Simulation summary

Crystal; Space group; Case; Method; Remark; Surface energy σ [J m⁻²]; expt.
MnFe2Co2(001) surface; C2/m, No. 12; slab thickness = 9.1 Å; MEAM (force field); -; 2.2; -
Pt2GeSi(100) surface; Pmn2_1, No. 31; slab thickness = 3.6 Å; DFT-PBEsol; -; 1.1; -
CoCu2; I4/mmm; (001) surface, 5.5 Å film; DFT-PBEsol; -; 1.8; -
fluorite-type Al2Cu(110) surface; -; slab thickness = 6.1 Å; DFT-PBEsol; doubtful: it includes the strain energy of another functional's geometry; 1.4; -
Al5PAs4(11-20) surface; R3m, No. 160; slab thickness = 4.0 Å; rev-vdW-DF2; doubtful: it includes the strain energy of another functional's geometry; 0.8; -
β-Si3N4(0001) surface; -; slab thickness = 7.3 Å; DFT-r2SCAN; doubtful: it includes the strain energy of another functional's geometry; 3.0; Si3N4 (phase not stated): mean surface energy = 1.8 J/m² (powder, clean, not oxidised)
TaPbSe2(11-20) surface; P-6m2, No. 187; slab thickness = 10.2 Å; AM05; doubtful: it includes the strain energy of another functional's geometry; 0.9; -
TiGeSi; C2/c; (110) surface, 7.6 Å film; PET-OMat-S (machine-learned potential); -; 1.8; -